Task: estimate the DFT-PBEsol result for neutral interstitial aluminum in wurtzite aluminum arsenide (supercell of 36 atoms) (remark: doubtful: the result may have an error that comes from the set-up or the analysis).
Answer: largest host-atom relaxation distance 2.949 Å

Q: What does DFT-PBE give for a neutral vacant nitrogen site (next to 2 Si) in Hf3N8Si3 [R3] (supercell of 28 atoms)?
A: The largest host-atom relaxation distance is 0.241 Å.

Q: What does DFT-PBEsol give for a neutral interstitial hydrogen atom in cuprite (cuprous oxide) (supercell of 24 atoms)?
A: The largest host-atom relaxation distance is 0.294 Å.

Q: What does DFT-PBE give for neutral interstitial lithium in LiMgN [Imm2] (biaxial ε_∥ = -2.4% on (110), 24 atoms/cell)?
A: The largest host-atom relaxation distance is 0.131 Å.

Task: estimate the PBE+D3(BJ) result for a neutral interstitial oxygen atom in bismuth monotelluride (BiTe) [P-3m1] (supercell of 36 atoms).
Answer: largest host-atom relaxation distance 0.574 Å

Task: estimate the DFT-PBE result for neutral interstitial gallium in AsGaInSb [R3m] (supercell of 28 atoms).
Answer: largest host-atom relaxation distance 0.188 Å

Task: estimate the DFT-PBE result for a neutral H interstitial in GaAl2N3 [Immm] (30-atom cell).
Answer: largest host-atom relaxation distance 0.212 Å

Task: estimate the DFT-PBE result for a neutral interstitial nitrogen atom in HgIn [R-3m] (supercell of 32 atoms).
Answer: largest host-atom relaxation distance 0.676 Å

Task: estimate the DFT-r2SCAN result for neutral interstitial fluorine in lithium fluoride (LiF) (supercell of 32 atoms).
Answer: largest host-atom relaxation distance 0.873 Å

Q: What does DFT-PBEsol give for neutral interstitial zirconium in Hf2PbZr3 [P-6m2] (supercell of 24 atoms)?
A: The largest host-atom relaxation distance is 1.751 Å.

Task: estimate the DFT (LDA) result for a neutral interstitial oxygen atom in molybdenum mononitride (MoN) [P31c] (supercell of 48 atoms).
Answer: largest host-atom relaxation distance 0.350 Å

Task: estimate the DFT-r2SCAN result for a neutral C interstitial in Hf3CN2 [P21/m] (24-atom cell).
Answer: largest host-atom relaxation distance 1.296 Å

Task: estimate the DFT-PBE result for neutral interstitial silver in silver (Ag) (supercell of 27 atoms).
Answer: largest host-atom relaxation distance 0.406 Å

Q: What does DFT-PBEsol give for a neutral interstitial carbon atom in epsilon-triiron nitride (supercell of 24 atoms)?
A: The largest host-atom relaxation distance is 0.077 Å.

Q: What does DFT-PBEsol give for neutral interstitial protactinium in protactinium tetrabromide (PaBr4) [I41/amd] (supercell of 30 atoms)?
A: The largest host-atom relaxation distance is 0.618 Å.

Task: estimate the DFT-PBE result for a neutral Li interstitial in Li16Nb2N8O [R-3] (27-atom cell).
Answer: largest host-atom relaxation distance 0.184 Å

Q: What does DFT-PBE give for neutral interstitial potassium in Au4KSn2 [I4/mcm] (supercell of 28 atoms)?
A: The largest host-atom relaxation distance is 0.695 Å.

Q: What does DFT-PBEsol give for a neutral interstitial carbon atom in epsilon-FeSi-type nickel monosilicide (supercell of 32 atoms)?
A: The largest host-atom relaxation distance is 0.539 Å.

Q: What does DFT-PBEsol give for a neutral O vacancy in CaCuO2 [P4/mmm] (32-atom cell)?
A: The largest host-atom relaxation distance is 0.134 Å.

Q: What does DFT-PBE give for neutral interstitial selenium in Cd4S3Se3Zn2 [P3m1] (supercell of 36 atoms)?
A: The largest host-atom relaxation distance is 1.263 Å.

Q: What does DFT-PBEsol give for a neutral interstitial lithium atom in ordered Ge1.5Si1.5N4 [P-6] (supercell of 28 atoms)?
A: The largest host-atom relaxation distance is 0.218 Å.

Task: estimate the DFT-PBE result for a neutral interstitial hydrogen atom in ordered Ge0.5Si0.5O2 [Cmmm] (supercell of 24 atoms).
Answer: largest host-atom relaxation distance 0.193 Å

Q: What does DFT-PBE give for neutral interstitial sulfur in Cu2GaInS4 [I-4] (supercell of 32 atoms)?
A: The largest host-atom relaxation distance is 0.913 Å.

Q: What does DFT-PBEsol give for neutral interstitial oxygen in wurtzite beryllium oxide [P63mc] (supercell of 36 atoms)?
A: The largest host-atom relaxation distance is 0.680 Å.

Task: estimate the DFT-PBEsol result for neutral interstitial hafnium in GeHf5N8 [Pm] (supercell of 28 atoms).
Answer: largest host-atom relaxation distance 1.815 Å

Q: What does DFT-PBEsol give for a neutral interstitial nitrogen atom in InNa3 [I4/mmm] (supercell of 32 atoms)?
A: The largest host-atom relaxation distance is 0.389 Å.

Q: What does DFT-r2SCAN give for neutral interstitial magnesium in ordered Mg0.5Zn0.5Ag3 [P4/mmm] (supercell of 32 atoms)?
A: The largest host-atom relaxation distance is 2.847 Å.

Task: estimate the DFT-PBEsol result for a neutral vacant oxygen site (next to 2 Hf) in ordered Hf0.5Zr0.5O2 [P-4m2] (supercell of 24 atoms).
Answer: largest host-atom relaxation distance 0.077 Å

Task: estimate the DFT-PBE result for neutral interstitial germanium in C3GeSi4 [P-43m] (supercell of 32 atoms).
Answer: largest host-atom relaxation distance 1.765 Å

Q: What does DFT-PBEsol give for a neutral interstitial copper atom in lithium hexafluorozirconate (Li2ZrF6) [P-31m] (supercell of 27 atoms)?
A: The largest host-atom relaxation distance is 0.499 Å.

Q: What does DFT-PBE give for a neutral interstitial copper atom in Al5InN6 [Cm] (supercell of 36 atoms)?
A: The largest host-atom relaxation distance is 0.184 Å.

Q: What does DFT-PBE give for neutral interstitial iron in iron (Fe) [I4/mmm] (biaxial ε_∥ = -1% on (001), 32 atoms/cell) (remark: doubtful)?
A: The largest host-atom relaxation distance is 0.941 Å.